Calculated properties

Formula & System & Functional & Remark & Result \\
\hline
gallium replacing germanium at the interface between NiGe(212) and Ge(001) & 1.55·10¹⁴ at./cm² & r2SCAN meta-GGA & the contact is strongly strained; an idealized interface; this method failed its lab check & energy relative to the main interface site (in place of Ge, in the interior of Ge) 0.53 eV; energy relative to the main interface site (in place of Ge, in the seventh atomic layer of Ge) 0.51 eV; energy relative to the main interface site (in place of Ge, in the third atomic layer of Ge) 0.25 eV; energy relative to the main interface site (in place of Ge, in the second atomic layer of Ge) 0.08 eV; energy relative to the main interface site (in place of Ge, in the first atomic layer of Ge) 0.17 eV; energy relative to the main interface site (in place of Ge, in the second atomic layer of NiGe) 0.00 eV \\
O replacing N at the interface between Al0.25Ga0.75N and the GaN(0001) substrate & 2.85·10¹⁴ at./cm² & HSE06 hybrid DFT & - & energy relative to the main interface site (in place of N, in the interior of GaN) -0.02 eV; energy relative to the main interface site (in place of N, in the fourth atomic layer of GaN) 0.00 eV; energy relative to the main interface site (in place of N, in the second atomic layer of GaN) 0.01 eV; energy relative to the main interface site (in place of N, in the interior of Al0.25Ga0.75N) -0.01 eV \\
Co in place of Pt at the interface of PtSi(001) on Si(001) & 0.84×10¹⁴ per cm² & r2SCAN meta-GGA & an idealized interface; this method failed its lab check & energy relative to the main interface site (as an interstitial, in the interior of Si) 2.15 eV; energy relative to the main interface site (in place of Pt, in the third atomic layer of PtSi) 0.20 eV; energy relative to the main interface site (in place of Pt, in the fourth atomic layer of PtSi) 0.00 eV; energy relative to the main interface site (in place of Pt, in the interior of PtSi) -0.29 eV \\
fluorine in an interstitial site at the Si(001)/C49-TiSi2(010) interface & 1.69·10¹⁴ at./cm² & HSE06 hybrid DFT & another sort of site lies lower; the contact is strongly strained; this method puts another site lower; a lone dopant may differ; an idealized interface; the same calculation in r2SCAN failed its lab check & energy relative to the main interface site (as an interstitial, in the interior of Si) 1.72 eV; energy relative to the main interface site (as an interstitial, in the interface) -0.22 eV; energy relative to the main interface site (in place of Si, in the first atomic layer of C49-TiSi2) -0.33 eV; energy relative to the main interface site (as an interstitial, in the interior of C49-TiSi2) 3.82 eV \\
Pt/GaN junction, Pt(001) on GaN(0001), with Be_Ga at the interface & 1.42·10¹⁴ at./cm² & HSE06 hybrid DFT & a lone dopant may differ; an idealized interface; the same calculation in r2SCAN failed its lab check on Si and Ge & energy relative to the main interface site (in place of Ga, in the interior of GaN) 0.87 eV; energy relative to the main interface site (in place of Ga, in the third atomic layer of GaN) 0.23 eV; energy relative to the main interface site (in place of Ga, in the first atomic layer of GaN) 0.00 eV \\
Zn in place of Ga or In at the interface of TiN(001) on In0.5Ga0.5As(001) & 1.44×10¹⁴ per cm² & r2SCAN meta-GGA & an idealized interface; this method failed its lab check on Si and Ge & energy relative to the main interface site (in place of In, in the interior of In0.5Ga0.5As) 0.39 eV; energy relative to the main interface site (in place of Ga, in the interior of In0.5Ga0.5As) 0.33 eV; energy relative to the main interface site (in place of Ga, in the sixth atomic layer of In0.5Ga0.5As) 0.23 eV; energy relative to the main interface site (in place of In, in the fourth atomic layer of In0.5Ga0.5As) 0.11 eV; energy relative to the main interface site (in place of Ga, in the fourth atomic layer of In0.5Ga0.5As) 0.00 eV; energy relative to the main interface site (in place of Ga, in the second atomic layer of In0.5Ga0.5As) 0.01 eV \\
GaP on Si(001) with Mg incorporated on Si sites at the interface & 1.69·10¹⁴ at./cm² & r2SCAN meta-GGA & - & energy relative to the main interface site (in place of Si, in the interior of Si) 1.33 eV; energy relative to the main interface site (in place of Si, in the seventh atomic layer of Si) 1.34 eV; energy relative to the main interface site (in place of Si, in the third atomic layer of Si) 1.38 eV; energy relative to the main interface site (in place of Si, in the first atomic layer of Si) 0.00 eV \\
substitutional La on the Ti site at the TiSi(101)/Si(001) interface & 1.69·10¹⁴ at./cm² & r2SCAN meta-GGA & another sort of site lies lower; an idealized interface; this method failed its lab check & energy relative to the main interface site (in place of Si, in the first atomic layer of TiSi) -0.51 eV; energy relative to the main interface site (in place of Ti, in the first atomic layer of TiSi) 0.00 eV; energy relative to the main interface site (in place of Ti, in the interior of TiSi) 1.38 eV \\
arsenic replacing silicon at the interface between HfSi2(010) and Si(001) & 1.69·10¹⁴ at./cm² & r2SCAN meta-GGA & the contact is strongly strained; an idealized interface; this method failed its lab check & energy relative to the main interface site (in place of Si, in the interior of HfSi2) -0.03 eV \\
tellurium replacing silicon at the interface between Sc3Si5(11-20) and Si(001) & 1.12·10¹⁴ at./cm² & HSE06 hybrid DFT & a lone dopant may differ; an idealized interface; the same calculation in r2SCAN failed its lab check & energy relative to the main interface site (in place of Si, in the interior of Si) 2.53 eV; energy relative to the main interface site (in place of Si, in the third atomic layer of Si) 2.46 eV; energy relative to the main interface site (in place of Si, in the third atomic layer of Sc3Si5) 0.00 eV; energy relative to the main interface site (in place of Si, in the interior of Sc3Si5) 0.39 eV \\
Sb_Si substitutional defect at the Si(001)-SiO2 interface, graded-interface model & 1.69·10¹⁴ at./cm² & HSE06 hybrid DFT & a nearly equal site gives another shift; energies inside the oxide are probably several eV too high; an idealized interface; this method failed its lab check & energy relative to the main interface site (in place of Si, in the interior of Si) -0.07 eV; energy relative to the main interface site (in place of Si, in the third atomic layer of Si) 0.00 eV; energy relative to the main interface site (in place of Si, in the second atomic layer of Si) 0.00 eV; energy relative to the main interface site (in place of Si, in the interior of SiO2) 5.51 eV \\
N_Si at the NiSi2(001)/Si(001) interface & 1.69·10¹⁴ at./cm² & r2SCAN meta-GGA & another sort of site lies lower; a nearly equal site gives another shift; an idealized interface; this method failed its lab check & energy relative to the main interface site (in place of Si, in the interior of Si) 0.59 eV; energy relative to the main interface site (as an interstitial, in the interior of Si) 0.40 eV; energy relative to the main interface site (in place of Si, in the seventh atomic layer of Si) 0.55 eV; energy relative to the main interface site (in place of Si, in the third atomic layer of Si) 0.00 eV; energy relative to the main interface site (in place of Si, in the second atomic layer of Si) 0.16 eV; energy relative to the main interface site (as an interstitial, in the interface) -0.44 eV \\
arsenic replacing silicon at the interface between Er3Si5(11-21) and Si(001) & 1.69·10¹⁴ at./cm² & r2SCAN meta-GGA & a lone dopant may differ; an idealized interface; this method failed its lab check & energy relative to the main interface site (in place of Si, in the interior of Er3Si5) 0.51 eV \\
tellurium substituting for arsenic at the Ag(110)/GaAs(110) interface & 2.2·10¹⁴ at./cm² & HSE06 hybrid DFT & a lone dopant may differ; an idealized interface; the same calculation in r2SCAN failed its lab check on Si and Ge & energy relative to the main interface site (in place of As, in the interior of GaAs) 1.43 eV; energy relative to the main interface site (in place of As, in the second atomic layer of GaAs) 0.18 eV; energy relative to the main interface site (in place of As, in the first atomic layer of GaAs) 0.00 eV \\
B_Si at the NiSi(001)/Si(001) interface & 1.12·10¹⁴ at./cm² & r2SCAN meta-GGA & another sort of site lies lower; the contact is strongly strained; an idealized interface; this method failed its lab check & energy relative to the main interface site (in place of Si, in the interior of NiSi) 1.38 eV \\
aluminum replacing silicon at the interface between CoSi2(001) and Si(001), with half a layer of cobalt & 1.69·10¹⁴ at./cm² & r2SCAN meta-GGA & the contact is strongly strained; an idealized interface; this method failed its lab check & energy relative to the main interface site (in place of Si, in the interior of Si) 1.17 eV; energy relative to the main interface site (in place of Si, in the seventh atomic layer of Si) 1.13 eV; energy relative to the main interface site (in place of Si, in the third atomic layer of Si) 0.91 eV; energy relative to the main interface site (in place of Si, in the first atomic layer of Si) 0.39 eV; energy relative to the main interface site (in place of Si, in the second atomic layer of CoSi2) 0.00 eV; energy relative to the main interface site (in place of Si, in the interior of CoSi2) 0.21 eV \\